Crystal; Space group; Case; Theory; Remark; Net moment [μB/atom]
Fe5Pt3; Im-3m, No. 229; same cell size and shape as Fe5Co3; DFT (PBE); -; 1.85
Bi2RuFeO6; R3, No. 146; under uniaxial strain of +3.6% in the [0001] direction; DFT (PBEsol); -; 0.39
V2SSe3; P3m1, No. 156; -2% biaxial strain parallel to (0001); DFT (PBE); -; 0.26
FeNbS4; P-6m2; -; DFT-LDA; -; 0.20
RbLaRu2O6; P4/mmm; -; optB86b-vdW; -; 0.06
GdMn4Al8; I4/mmm; -; PBE+U; -; 0.00
FeCoNi2; Pmma, No. 51; biaxially strained by +1.6% in the (001) plane, cell otherwise fixed; DFT (PBEsol); -; 1.36
V3Al3B5; P6_3/mmc, No. 194; -; DFT (PBE); -; 0.00
MnPtS2; P-3m1, No. 164; -; DFT (PBE); not the ground state; 0.00
Na3LiFe4O8; C2/m, No. 12; -; PBE+U; -; 0.00
Co3NiFe4; Im-3m, No. 229; -; DFT-LDA; -; 2.06
Fe2Co3Ni3; P-4m2; -0.8% biaxial strain in the (001) plane; DFT (PBE); -; 1.49